First-principles data

| compound | space group | system | theory | result |
|---|---|---|---|---|
| Sr2Cu3Ge | R-3m, No. 166 | with the lattice vectors of Sr2Pd3Ge | r²SCAN | density of states within about 0.2 eV of the Fermi level 0.400 states/eV per atom; Drude plasma energy (mean over directions) 4.873 eV; Drude plasma energy (in the basal plane) 4.345 eV; Drude plasma energy (along c) 5.785 eV; resistivity times mean free path, ρλ (mean over directions) 14.91 10⁻¹⁶ Ω m²; resistivity times mean free path, ρλ (in the basal plane) 18.17 10⁻¹⁶ Ω m² |
| MgZrPdAl | F-43m, No. 216 | - | HSE06 | density of states within about 0.2 eV of the Fermi level 0.368 states/eV per atom; mean Fermi velocity 6.284 10⁵ m/s |
| TiSe2 (titanium diselenide) | P4_2/mnm, No. 136 | - | LDA | density of states within about 0.2 eV of the Fermi level 0.209 states/eV per atom |
| Co2NiAl | P4/mmm, No. 123 | uniaxial strain ∥ [110]: -3% | r²SCAN+rVV10 | density of states within about 0.2 eV of the Fermi level 0.659 states/eV per atom; mean Fermi velocity 2.600 10⁵ m/s; spin polarisation near the Fermi level -62.79 %; largest spin moment on one atom 1.660 μB |
| Ni2Ru3 | R-3m, No. 166 | - | LDA | density of states within about 0.2 eV of the Fermi level 1.497 states/eV per atom |
| AgCu2InSe4 | I-42m, No. 121 | - | GGA-PBEsol | density of states within about 0.2 eV of the Fermi level 0.639 states/eV per atom; shear modulus (Hill average) 11.52 GPa; Young's modulus (Hill average) 32.68 GPa; elastic constant C11 73.47 GPa; elastic constant C12 65.28 GPa; elastic constant C13 62.05 GPa |
| Co2HfSi2 | I4/mmm, No. 139 | shear strain of +3.6% between the [100] and [001] directions | LDA (VWN) | density of states within about 0.2 eV of the Fermi level 0.524 states/eV per atom |
| CaFe2Si2 | I4/mmm, No. 139 | uniaxial strain ∥ [100]: -1% | r²SCAN | density of states within about 0.2 eV of the Fermi level 0.427 states/eV per atom; spin polarisation near the Fermi level 44.60 %; largest spin moment on one atom 2.257 μB; energy relative to the unstrained cell 0.294 meV/atom; uniaxial stress, positive in tension -0.745 GPa |
| MoAs | P-6m2 | -2% uniaxial strain along [0001] | rSCAN | density of states within about 0.2 eV of the Fermi level 0.469 states/eV per atom; mean Fermi velocity 5.257 10⁵ m/s; energy relative to the unstrained cell 6.718 meV/atom; uniaxial stress, positive in tension -6.678 GPa |
| Ti5TaIr2 | P-4m2 | - | r²SCAN | density of states within about 0.2 eV of the Fermi level 1.119 states/eV per atom |
| Ta4C2PS | P-6m2, No. 187 | with the lattice vectors of V4C2PS | r²SCAN | density of states within about 0.2 eV of the Fermi level 0.313 states/eV per atom |
| Ti2VSi2Ge | Cmmm, No. 65 | - | optPBE-vdW | density of states within about 0.2 eV of the Fermi level 0.672 states/eV per atom |
| Sc4AsSe3 | Cmmm | +1% biaxial strain in the (001) plane | GGA-PBEsol | density of states within about 0.2 eV of the Fermi level 0.470 states/eV per atom; energy relative to the unstrained cell 1.903 meV/atom; mean in-plane stress, positive in tension 1.554 GPa |
| Ti4PdHg | P4/mmm, No. 123 | - | GGA-PBEsol | density of states within about 0.2 eV of the Fermi level 0.787 states/eV per atom; shear modulus (Hill average) 56.60 GPa; Young's modulus (Hill average) 149.4 GPa; elastic constant C11 212.2 GPa; elastic constant C12 94.45 GPa; elastic constant C13 121.9 GPa |
| fcc calcium | Fm-3m, No. 225 | +3% strain along the [111] axis, no transverse cell relaxation | SCAN | density of states within about 0.2 eV of the Fermi level 1.161 states/eV per atom; mean Fermi velocity 4.584 10⁵ m/s; Drude plasma energy (mean over directions) 4.742 eV; Drude plasma energy (in the basal plane) 4.800 eV; Drude plasma energy (along c) 4.624 eV; resistivity times mean free path, ρλ (mean over directions) 12.40 10⁻¹⁶ Ω m² |
| PtPd | P-6m2, No. 187 | - | r²SCAN | density of states within about 0.2 eV of the Fermi level 1.874 states/eV per atom; mean Fermi velocity 2.934 10⁵ m/s; shear modulus (Hill average) 45.75 GPa; Young's modulus (Hill average) 128.6 GPa; elastic constant C11 337.9 GPa; elastic constant C12 221.1 GPa |